HSE06 gives the (010) face of GdNbO4 (gadolinium orthoniobate) (space group P2/c, no. 13) (film 10.9 angstroms in thickness) a maximum atom-resolved spin moment of 6.935 Bohr magnetons.
r2SCAN+D3(BJ) gives Ca3Zn2Ge4(010) surface (space group C2/m, no. 12) (film 6.3 angstroms in thickness) a work function Φ of 3.7 eV.
r²SCAN gives Ba3SrAu6 (space group Amm2, no. 38) a volume of 30 Å³/atom.
r²SCAN predicts that aluminum at the germanium position in HfRu2Ge (space group Fm-3m, no. 225) (1/8 substitution) has a substitution energy of -0.9 eV.
SevenNet-0 (machine-learned potential) predicts that V2Fe4Ni3Pt3 (space group I4/mmm) has an E_form of -0.2 eV per atom.
r2SCAN+rVV10 predicts that silver at the copper position (6-fold site) in ScCu5 (space group P6/mmm, no. 191) (1/30 substitution) has a density of states within about 0.4 eV of the Fermi energy of 0.536 states/eV per atom.
PBEsol gives Ag3Cd2BiO6(010) surface (space group C2/m, no. 12) (film 15.2 angstroms in thickness) a theoretical bandgap of 0.0 eV.
r2SCAN+rVV10 predicts that ScNiGa2 (space group Cmcm) has a density of states within about 0.4 eV of the Fermi energy of 0.382 states/eV per atom.
HSE06 gives B substituting for Ni in Fe2Co3Pt2Ni (space group C2) (1 in 4) (remark: doubtful: it includes the strain energy of another functional's geometry) a substitution energy of 0.9 eV.
HSE06 predicts that Pd4Pt4Si3Ge (space group I4mm, no. 107) has a volume of 15 Å³/atom.
PBEsol gives Ge substituting for As (site 1 of 2) in AsTeS2 (space group P1) (1 in 8) a lattice parameter a of 4.351 Å, a b-axis lattice constant of 5.919 Å, a c of 8.500 Å, a mean dopant-site bond length (CN = 3) of 2.375 Å and a relative variation of the volume per atom of -6.911 %.
PBEsol gives BaSr2Ga2Si2 (space group Immm, no. 71) a lowest q = 0 optical phonon frequency ν_opt (minus sign if imaginary) of 72.83 cm-1.
r²SCAN predicts that Bi substituting for Sb (next to 2 Au and 3 Se) in AuSb3Se3 (space group P21/m) (1 in 12) has a density of states within about 0.4 eV of the Fermi energy of 0.328 states/eV per atom.
HSE06 predicts that Sc5Ga3 (space group C2/m) has a density of states within about 0.4 eV of the Fermi energy of 0.552 states/eV per atom.
BEEF-vdW predicts that a neutral gallium vacancy (site 5 of 6) in InGa6As5Sb2 (space group Imm2, no. 44) (calculated in a cell of 28 atoms) has a theoretical energy of the lowest unoccupied state relative to the highest occupied state of 0.000 eV.
r²SCAN predicts that GaAlP2 (space group C2, no. 5) has a lattice parameter a of 7.734 Å, a b-axis lattice constant of 21.84 Å and a c of 5.468 Å.
PBEsol gives cadmium at the thallium position in Li5Tl2 (space group R-3m, no. 166) (1/8 substitution) a density of states within about 0.4 eV of the Fermi energy of 0.352 states/eV per atom.
r²SCAN predicts that Ti2Ta2Ru3Cu(11-20) surface (space group R3m, no. 160) (film 8.7 angstroms in thickness) has an E_surf of 2.3 J/m^2.
vdW-DF2 predicts that Y4RuPt3 (space group P4/mmm) has a density of states within about 0.4 eV of the Fermi energy of 0.466 states/eV per atom.
MACE-MPA-0 (machine-learned potential) gives Cd3HgMg2O6 (space group P1, no. 1) a polycrystalline shear wave velocity of 2.051 km s⁻¹ and a θ_D from the mean sound velocity of 276.7 K.
r²SCAN gives CrAl3 (space group P6_3/mmc, no. 194) a theoretical bandgap of 0.0 eV.
r²SCAN gives the (001) surface of TiPd4 (space group I4/m) (7.7 Å film) a density of states within about 0.2 eV of the Fermi energy of 0.698 states/eV per atom.
Measurements on Cu2ZnSnSe4 (I-4) find a band gap of 1.0 eV (tetragonal). HSE06 predicts that kesterite Cu2ZnSnSe4 (space group I-4) (remark: doubtful) has a theoretical largest gap near E_F of 0.784 eV.
PBEsol gives a (11-20) slab of Cs3Rb3Bi2 (about 10 Å thick, with potassium in place of the outermost cesium) a work function Φ of 2.6 eV.
PBEsol gives LaRhGa(10-10) surface (space group P-62m, no. 189) (film 12.3 angstroms in thickness) a density of states within about 0.2 eV of the Fermi energy of 0.773 states/eV per atom.
PBEsol gives RhCu4Al5 (space group P4/m, no. 83) a density of states within about 0.2 eV of the Fermi energy of 0.241 states/eV per atom, an isotropic shear modulus μ (Hill approximation) of 56.09 GPa, an E_Hill of 149.4 GPa, a C11 of 229.2 GPa, a C12 of 77.76 GPa and a C13 of 136.3 GPa.
AM05 predicts that LiMgCl2Br(001) surface (space group P2_1/m, no. 11) (film 9.0 angstroms in thickness) has an IP of 7.6 eV.
r²SCAN gives a neutral silver vacancy in Ba4Ag2Ga (space group R-3m, no. 166) (28-atom supercell, elemental reference states) a defect formation enthalpy ΔH_f of 0.6 eV.
r2SCAN+SOC gives the (100) surface of Ta5Mo2 (space group I4/mmm) (6.4 Å film) a work function Φ of 3.9 eV.
MACE-MPA-0 (machine-learned potential) gives bismuth at the sulfur position (next to 4 Cd) in CdHgS2 (space group P3m1, no. 156) (1/16 substitution) a substitution energy of 2.1 eV.
HSE06 predicts that InGa3P3As(11-20) surface (space group R3m, no. 160) (film 7.9 angstroms in thickness) has a theoretical bandgap of 1.9 eV.
PBEsol predicts that the (010) surface of σ-Ni2P2O7 (space group P21/c) (14.7 Å film) (remark: not the ground state) has a maximum atom-resolved spin moment of 1.631 Bohr magnetons.